{"formula": "Y4RhPd3", "sg": "Pmm2", "xc": "DFT (r2SCAN)", "elastic shear modulus [GPa]": 27.6, "modulus of elasticity in tension [GPa]": 75.2, "Poisson ratio (ν)": 0.36, "density [g/cc]": 7.35, "bulk modulus [GPa]": 89.5, "elastic anisotropy index Aᵁ": 1.1}
{"formula": "tetragonal SrIrPtAl₂", "sg": "P4/nmm, #129", "xc": "DFT (r2SCAN)", "elastic shear modulus [GPa]": 44.1, "modulus of elasticity in tension [GPa]": 117, "Poisson ratio (ν)": 0.32, "density [g/cc]": 9.08, "bulk modulus [GPa]": 110, "elastic anisotropy index Aᵁ": 0.08}
{"formula": "La4Sb2O", "sg": "I4/mmm", "xc": "r2SCAN+rVV10", "elastic shear modulus [GPa]": 32.3, "modulus of elasticity in tension [GPa]": 84.0, "Poisson ratio (ν)": 0.30, "density [g/cc]": 6.72, "bulk modulus [GPa]": 68.4, "elastic anisotropy index Aᵁ": 0.52}
{"formula": "tetragonal Sc₄AuIn₃", "sg": "P4/mmm, #123", "xc": "DFT (r2SCAN)", "elastic shear modulus [GPa]": 31.4, "modulus of elasticity in tension [GPa]": 83.0, "Poisson ratio (ν)": 0.32, "density [g/cc]": 6.91, "bulk modulus [GPa]": 76.3, "elastic anisotropy index Aᵁ": 3.7}
{"formula": "orthorhombic MgZr₂Rh₃", "sg": "Cmmm, #65", "xc": "DFT (r2SCAN)", "elastic shear modulus [GPa]": 47.2, "modulus of elasticity in tension [GPa]": 129, "Poisson ratio (ν)": 0.37, "density [g/cc]": 8.49, "bulk modulus [GPa]": 160, "elastic anisotropy index Aᵁ": 0.89}
{"formula": "tetragonal CoCrSbO₆", "sg": "P4₂nm, #102", "xc": "r2SCAN+U", "elastic shear modulus [GPa]": 108, "modulus of elasticity in tension [GPa]": 278, "Poisson ratio (ν)": 0.29, "density [g/cc]": 6.08, "bulk modulus [GPa]": 219, "elastic anisotropy index Aᵁ": 1.5}
{"formula": "hexagonal Hf₄SnAsN₂", "sg": "P6̄m2, #187", "xc": "DFT (r2SCAN)", "elastic shear modulus [GPa]": 95.2, "modulus of elasticity in tension [GPa]": 241, "Poisson ratio (ν)": 0.27, "density [g/cc]": 12.2, "bulk modulus [GPa]": 172, "elastic anisotropy index Aᵁ": 0.21}
{"formula": "monoclinic NaAl(SO₄)₂", "sg": "C2/m, #12", "xc": "DFT (r2SCAN)", "elastic shear modulus [GPa]": 37.7, "modulus of elasticity in tension [GPa]": 90.8, "Poisson ratio (ν)": 0.20, "density [g/cc]": 2.88, "bulk modulus [GPa]": 37.3, "elastic anisotropy index Aᵁ": 2.6, "lab value": "density 2.85 g/cm³ (monoclinic)"}